Computed values

| crystal | space group | system | method | remark | result |
|---|---|---|---|---|---|
| free-standing (010) slab of polar orthorhombic (Pca21) HfO₂ with 6 cation layers | - | polar axis c, 2×1 cell, bare, doped with 2 La for Hf and 1 O vacancy per 53 Å² cell, dopants in the middle layers | one-shot HSE06 on r2SCAN+rVV10 orbitals and geometries | not checked against measurements; includes the doped film's leaving its phase | La dopant formation energy with hexagonal La₂O₃ as source and monoclinic HfO₂ as sink -0.419 eV per La |
| a-InZnO (In:Zn = 5:1) | - | O atom (bonded to 4 In; 2.81 Å from the defect) at interstitial H (charge +1; as a hydroxyl; nearest metals Zn at 2.5 Å, Zn at 2.5 Å, In at 2.7 Å, In at 2.7 Å and In at 2.8 Å) | LAK on r2SCAN geometries | such values missed their lab check; a learned potential made the glass | ¹⁷O C_Q 2.90 MHz |
| AlAs (F-43m) with Be on 6.25% of the Al sites (1.4×10²¹ cm⁻³) | - | periodic array of neutral dopants, at the undoped r2SCAN lattice, no spin-orbit coupling | HSE06 on r2SCAN geometries | this method missed its lab check | rigid-band optical mass of the undoped host at the same hole density 0.554 mₑ; unscreened plasma energy Ep for an equal density of holes in the frozen band structure of the undoped crystal 1.84 eV |
| hexagonal indium nitride (InN) | P6₃mc, No. 186 | wurtzite structure, in shear on (0001) along [1-100], other stresses relaxed | RPBE | the same calculation in r2SCAN missed its lab check | ideal shear strength (first maximum of the true stress) 10.1 GPa |
| near-interface O vacancy in HfO₂/SiO₂/strained Si₀.₇₅Ge₀.₂₅(001) (in-plane lattice constant of Si) | - | 0.7 Å into the amorphous SiO2 from interface 1, the upper (001) face of Si0.75Ge0.25 against SiO2, total charge 0, reaction: Si-Si + HF → Si-F + H-Si | RPBE + transition-state theory with a kT/h prefactor | one path at one site in one model; not checked against measurements | lg(kf/s⁻¹), ZPE-corrected, at 125 °C 0.6; lg(kf/s⁻¹), ZPE-corrected, at 400 °C 5.8 |
| cubic In₂O₃ (space group Ia-3) in which B replaces 3.12% of the In atoms (9.5×10²⁰ cm⁻³) | - | periodic array of neutral dopants, site beside 6 O, at the undoped r2SCAN lattice, site symmetry 1, no spin-orbit coupling | HSE06 on r2SCAN geometries | this method missed its lab check; another form is close in energy, and other methods may prefer it; other states lie between the host-like edges | theoretical ΔEg on doping (host-like band edges) -0.002 eV |
| ruthenium (Ru) | P6₃/mmc, No. 194 | ordered alloy with Pb substituting for 1 of 16 Ru atoms, neutral Ru15Pb cell of symmetry P-6m2, in tension along [0001], other stresses relaxed | r²SCAN | run without spin, though a magnetic state lies lower at the highest stress | ε_trans (⊥ load, ⊥ [21̄1̄0]) at ε_axial = +12.5% -2.4 %; ε_trans (⊥ load, ⊥ [21̄1̄0]) at ε_axial = +15% -2.9 %; ε_trans (⊥ load, ⊥ [21̄1̄0]) at ε_axial = +17.5% -3.3 % |
| interstitial O₂ molecule in a-GaZnO with Ga:Zn = 5:1 | - | at a site beside a void where it rests at charge 0 as a triplet O2 molecule, with O bonded to no metal, and O bonded to no metal | HISS | a learned potential made the glass; not checked against measurements, and a related check on crystals missed; one site in one model | E_CBM - E(0/2-) 1.49 eV; E_CBM - E(0/-) 1.68 eV; E_CBM - E(-/2-) 1.30 eV |
| amorphous InGaZnO₄ with a low mass density of 4.75 g cm⁻³ | - | O atom (bonded to 2 In, 1 Ga and 1 Zn; 3.10 Å from the defect) at an O vacancy with one H 4.1 Å away (charge +1; as H on metal; the missing O was bonded to 2 Ga and 1 Zn; the metals nearest to the vacant site are Zn at 2.0 Å, Ga at 2.5 Å, Ga at 3.3 Å, In at 3.6 Å and In at 3.7 Å) | LAK on r2SCAN geometries | such values missed their lab check; a learned potential made the glass; includes a lasting rearrangement of the glass; the sign means little, as η is near 1 | ¹⁷O C_Q 3.04 MHz |
| GaN | P63mc | Co on Ga's site at the threading mixed (a+c) dislocation, Burgers vector 1/3⟨11-23⟩, line along [0001], glide plane (1-100), lowest core structure found, one defect per 10.4 Å of line | r²SCAN | not checked against measurements; an electronic state is unsure | ε(+1/0) − E_VBM,bulk at the core 0.56 eV; ε(0/-1) − E_VBM,bulk at the core 1.64 eV; (+1/0) transition level above the bulk valence band maximum for the defect in bulk material 0.14 eV; (0/-1) transition level above the bulk valence band maximum for the defect in bulk material 1.27 eV |
| gas-phase ligand exchange between TiH₂F₂ and SiH₄ to form TiH₃F and SiH₃F | - | - | PW6B95-D3(BJ)//ωB97X-D3(BJ) | not checked against measurements; the saddle lies below the separated products | activation enthalpy ΔH‡ at 298 K for the singlet pathway from isolated reactants 78.9 kJ/mol |
| monoclinic zirconia | - | v_O–Nb_Zr complex, in its lowest form at each charge | DD-r2SCAN | not checked against measurements | relaxation volume at charge -1, Fermi level at the top of the valence band 0.8 Å3; relaxation volume in charge state -1 with the Fermi level at the conduction band minimum 0.5 Å3 |
| Al–P bond cleavage in Al(OH)₂(H₂O)-PH₂ (a cluster model of AlP) by HCl in aqueous solution | - | 3 further explicit waters, etchant at 1 mol/L, its parts already together, a path on which the metal first binds the new group | r2SCAN-D4/SMD//B3LYP-D4 | this method missed its lab check; includes the metal's uptake of water; the metal may hold too few waters | Gibbs energy change ΔG for forming the prereaction complex from the separated reactants at 25 °C -27.6 kJ/mol; Gibbs free energy of the first transition state (Al-Cl bond formation) relative to the separated reactants at 25 °C -3.5 kJ/mol; free-energy difference at 25 °C (first intermediate, with the bond intact and a non-water entering group attached to the metal, minus separated reactants) -28.3 kJ/mol; ΔG‡(TS2, H transfer) measured from the separated reactants at 25 °C 0.3 kJ/mol; ΔG(IM2) relative to isolated reactants (bond unbroken, new metal-bound group other than H₂O, T = 25 °C) -66.5 kJ/mol; ΔG(separated reactants → product complex) at 25 °C -99.7 kJ/mol |
| amorphous phase of In-Ga-Zn-O with 2:1:2 cation stoichiometry | - | Zn atom (neighbours O at 1.87, 1.95, 1.98 and 1.99 Å; nearest metal Zn at 2.59 Å; 2.16 Å from the defect) at an O vacancy with one H 3.8 Å away (charge 0; as H on metal; the missing O was bonded to 2 In and 1 Zn; the metals nearest to the vacant site are Zn at 1.6 Å, Ga at 1.8 Å, Zn at 2.2 Å, Zn at 3.1 Å and In at 3.1 Å) | r²SCAN | not checked against measurements; a learned potential made the glass; the isotropic part lacks core polarization; this form is never the stable one in HSE06 | zinc-67 isotropic hyperfine constant -10.9 MHz; ⁶⁷Zn HFC tensor principal value of least magnitude -10.4 MHz; intermediate-magnitude principal component of the zinc-67 hyperfine interaction -10.6 MHz; largest-magnitude principal component of the zinc-67 hyperfine interaction -11.6 MHz |
| single Al atom adsorbed on monolayer WSe₂ | - | - | r2SCAN+rVV10 | - | d_min(adatom–Se) at the saddle point of the lowest-energy hopping path 2.74 Å; zTS − z_top(clean) for the lowest-barrier hop 2.19 Å; Bader partial charge at the lowest-barrier hop's transition state 0.62 e; absolute Hirshfeld spin moment of the adatom at the saddle point of the easiest hop 0.29 Bohr magnetons |
| orthorhombic MgO₂Zn | Pmc2₁, No. 26 | Pd_Zn, an ordered alloy | DD-RSH-CAM | less sure for a partly filled d or f shell; the host's gap may be too wide | E(2+/+) - E_VBM 1.25 eV; E_CBM - E(2+/+) 4.48 eV; E(+/0) - E_VBM 2.59 eV; donor ionization energy (+/0) 3.14 eV; acceptor ionization energy (0/-) 4.44 eV; E_CBM - E(0/-) 1.29 eV |
| H₂_ad → 2 H_ad on Mo(321) with a preadsorbed I layer of 6.3 atoms nm⁻² | - | 1.11 nm² cell | harmonic transition-state theory on optB88-vdW//rev-vdW-DF2 | the same calculation in rev-vdW-DF2 missed its lab check on clean surfaces' barriers; an adsorbed state may be short-lived; getting through the layer probably has a higher barrier; the saddle is mainly another motion than the bond's breaking | 200 °C forward rate constant, log10(k/s⁻¹) 8.0; 300 °C forward rate constant, log10(k/s⁻¹) 8.2; 400 °C forward rate constant, log10(k/s⁻¹) 8.3 |
| the gas-phase dissociative electron attachment e⁻ + LaCp2Br → LaCpBr + Cp⁻ | - | - | r2SCAN-D4//ωB97X-D3(BJ) | not checked against measurements | thermochemical threshold Eth(0 K) 2.46 eV |
| cubic platinum (Pt) | Fm3̄m, No. 225 | Brᵢ, under 1 bar of Br2, if no compound forms | r2SCAN+rVV10 on rescaled r2SCAN geometries | not checked against measurements; run without spin, though r2SCAN would give the crystal moments; the small cell strains the interstitial, raising its energy | log₁₀ solubility of Br (Br/host atomic ratio) at 100 °C -96.9; log₁₀ solubility of Br (Br/host atomic ratio) at 400 °C -56.0; log₁₀ solubility of Br (Br/host atomic ratio) at 800 °C -36.9 |
| cubic AlMo₃ | Pm3̄n, No. 223 | Ru_Al, rich limits set by the pure elements or spontaneous vacancies, ignoring other compounds | RPBE on r2SCAN geometries | not checked against measurements | dissolution energy of Ru from bulk Ru (Mo-rich) 0.60 eV; dissolution energy of Ru from bulk Ru (Al-rich) 1.53 eV |
| surface reaction SiFCH₃_ads → CH₃_ads + SiF_ads at the Co/Si-terminated (110) surface of CoSi₂ | - | - | RPBE//rev-vdW-DF2 | not checked against measurements | energy of reaction with all species adsorbed separately -0.11 eV |
| cubic carbon (C) | Fd3̄m, No. 227 | cleavage along the (311) plane, cut between atomic planes 0.80 Å apart | r²SCAN | - | energy per unit area to pull the two half-crystals rigidly apart by 0.15 Å 0.768 J m⁻²; energy per unit area to pull the two half-crystals rigidly apart by 0.3 Å 2.672 J m⁻²; energy per unit area to pull the two half-crystals rigidly apart by 0.45 Å 5.214 J m⁻²; energy per unit area to pull the two half-crystals rigidly apart by 0.55 Å 7.075 J m⁻²; energy per unit area to pull the two half-crystals rigidly apart by 0.6 Å 8.023 J m⁻²; energy per unit area to pull the two half-crystals rigidly apart by 0.8 Å 11.099 J m⁻² |
| ferroelectric orthorhombic hafnium oxide | - | Oᵢ–Oᵢ complex, charge -4, at a 3-fold site of O, C1 symmetry, local vibrational mode: the only one found about its light atoms | HSE06 at r2SCAN's lattice | its lab check passed, but had no case like this; may lie within the host's longitudinal optical band | mode frequency (harmonic) 822 cm^-1 |
| clean Ta(110) | - | Mg atom (in C10H8Mg; bonded to 7 C, and to 3 Ta of the surface) of reacted MgCp2 (split into C10H8Mg (on Ta) and 2 × H (on Ta)), coverage 0.81 per nm² | PBEsol ΔSCF on r2SCAN+rVV10 geometries | not checked against measurements; other products may be lower | core-level Mg 2p3/2 binding-energy shift (relative to Mg bonded to 10 C in gaseous MgCp2, after adding the adsorbate-free surface's work function) -1.36 eV |
| solid Cr(C8H11N)(CO)3 (C8H11N has SMILES CN(C)c1ccccc1) | - | molecular crystal, space group P-1, 4 formula units per primitive cell | rev-vdW-DF2 | - | mean distance between bonded chromium and carbon atoms 2.110 Å; minimum intermolecular O–H distance 2.31 Å; shortest intermolecular d(C···C) 3.21 Å; minimum intermolecular C–H distance 2.64 Å; minimum intermolecular Cr–C distance 4.26 Å |
| β-silicon nitride | P6₃/m, No. 176 | Os_Si, charge -1, spin 1/2, about Cs symmetry, nucleus: Si with 4 N at 1.68 to 1.76 Å, 2.97 Å from the atom with the most spin, mean of 2 alike | DD-PBE0 on HSE06 geometries | - | spin-up minus spin-down electron count in the atom's Voronoi cell 0.009 electrons |
| α-AlF3(01-12) at its sixfold site | - | reaction Al(HCOO)* + F* + HCOOH(g) → Al(HCOO)2* + HF(g) at a top Al atom (originally bonded to 6 F), 1.92 nm² cell | r2SCAN+rVV10 | not checked against measurements; a state may be metastable | energy of reaction for ligand uptake -0.21 eV |
| decomposition of adsorbed Rh(CH₂CHCH₂)(CO)₂ to adsorbed Rh(CO)₂ and adsorbed CH₂CHCH₂ on the Rh(100) surface | - | - | RPBE//rev-vdW-DF2 | this method puts whole depositions too far uphill | energy of reaction with all species adsorbed separately -0.48 eV |
| monoclinic tungsten trioxide (WO₃) | P2₁/c, No. 14 | Cd_W | r2SCAN with HSE06 band edges | the carriers may be the host's own; a charge may not be stable; the host's gap is unsure; the carriers probably lie mostly on the host's atoms | E(4+/3+) - E_VBM 0.50 eV; E_CBM - E(4+/3+) 2.61 eV |
| CH3CH(CH3)OH adsorbed on Si/Ti-terminated Ti5Si3(0001) | - | - | optB88-vdW//rev-vdW-DF2 | the same calculation in rev-vdW-DF2 missed its lab check on binding energies; the program warned about an electronic state | Gibbs free energy change on adsorption (harmonic) at 200 °C and 10 Pa -0.02 eV; Gibbs free energy change on adsorption (harmonic) at 300 °C and 10 Pa 0.22 eV; Gibbs free energy change on adsorption (harmonic) at 400 °C and 10 Pa 0.46 eV |
| CoCp(CO)2 adsorbed on Si(110), with one H on each top Si atom | - | coverage 0.80 per nm², intact | rev-vdW-DF2//r2SCAN+rVV10 | not checked against measurements | adsorption energy E_ads (negative = exothermic) -0.40 eV |
| amorphous phase of In-Ga-Zn-O with 1:3:6 cation stoichiometry | - | Zn atom (bonded to 4 O; 2.53 Å from the defect) at an O vacancy holding two H (charge +2; as one H on metal and a hydroxyl; the missing O was bonded to 2 Ga and 1 Zn; nearest metals Ga at 1.8 Å, Ga at 1.9 Å, Zn at 2.6 Å, Zn at 3.2 Å and Ga at 3.4 Å) | r²SCAN | such values missed their lab check; a learned potential made the glass; the sign means little, as η is near 1 | ⁶⁷Zn quadrupole coupling C_Q (eQV_zz/h) -30.0 MHz; quadrupolar asymmetry 0.93 |